At the r2SCAN level, Sr₃Mg₂Au₃Sn (Amm2, orthorhombic) shows a CIELAB lightness of 80, a CIE 1976 a* coordinate of 2, a CIELAB b* of 7 and a CIE 1976 a,b chroma of 7. At the r2SCAN level, La₂Ni₄Ga₃Ge (P4̄m2, tetragonal) shows a CIELAB lightness of 79, a CIE 1976 a* coordinate of 0.00, a CIELAB b* of 9 and a CIE 1976 a,b chroma of 9. At the r2SCAN level, ordered Sr₀.₅Ca₀.₅PdZn (P3̄m1, trigonal) shows a CIELAB lightness of 83, a CIE 1976 a* coordinate of -6, a CIELAB b* of 7 and a CIE 1976 a,b chroma of 9. At the r2SCAN level, Sc₈CuC₄ (I4/m, tetragonal) shows a CIELAB lightness of 66, a CIE 1976 a* coordinate of 3, a CIELAB b* of 2 and a CIE 1976 a,b chroma of 3. According to r2SCAN, Ca₃AgZn₈ (R3m, rhombohedral) has a CIELAB lightness of 86, a CIE 1976 a* coordinate of 1, a CIELAB b* of -1 and a CIE 1976 a,b chroma of 1. At the r2SCAN level, Pt3Zn2Al (Cmmm) shows a CIELAB lightness of 77, a CIE 1976 a* coordinate of 4, a CIELAB b* of 8 and a CIE 1976 a,b chroma of 9. At the r2SCAN level, La₅PdIn₄ (P4/mmm, tetragonal) shows a CIELAB lightness of 81, a CIE 1976 a* coordinate of -3, a CIELAB b* of 4 and a CIE 1976 a,b chroma of 5. At the r2SCAN level, Rb2LaF6 (P-62m) shows a CIELAB lightness of 15, a CIE 1976 a* coordinate of -2, a CIELAB b* of -7 and a CIE 1976 a,b chroma of 7. According to r2SCAN, BaCrCoP2 (I-4m2) has a CIELAB lightness of 69, a CIE 1976 a* coordinate of -1, a CIELAB b* of 5 and a CIE 1976 a,b chroma of 5. At the r2SCAN level, BaCa3Pt (Pm-3m) shows a CIELAB lightness of 74, a CIE 1976 a* coordinate of 10, a CIELAB b* of 1 and a CIE 1976 a,b chroma of 10. At the r2SCAN+rVV10 level, Pa6P2Te3S (C2/m) shows a CIELAB lightness of 65, a CIE 1976 a* coordinate of 8, a CIELAB b* of -2 and a CIE 1976 a,b chroma of 8. At the r2SCAN level, CoPdSb (P4/nmm, tetragonal) shows a CIELAB lightness of 78, a CIE 1976 a* coordinate of 2, a CIELAB b* of 11 and a CIE 1976 a,b chroma of 11. At the r2SCAN level, Cu₃Ag (Cmcm, orthorhombic) shows a CIELAB lightness of 86, a CIE 1976 a* coordinate of 2, a CIELAB b* of 10 and a CIE 1976 a,b chroma of 10. According to r2SCAN, Y₃Pd₄Al₂ (C2/m, monoclinic) has a CIELAB lightness of 79, a CIE 1976 a* coordinate of -1, a CIELAB b* of 15 and a CIE 1976 a,b chroma of 15. According to r2SCAN, YHfB₄ (P6/mmm, hexagonal) has a CIELAB lightness of 69, a CIE 1976 a* coordinate of -2, a CIELAB b* of -6 and a CIE 1976 a,b chroma of 7. According to r2SCAN, Hf₃Au₂Zn₄ (C2/m, monoclinic) has a CIELAB lightness of 80, a CIE 1976 a* coordinate of -1, a CIELAB b* of 6 and a CIE 1976 a,b chroma of 6.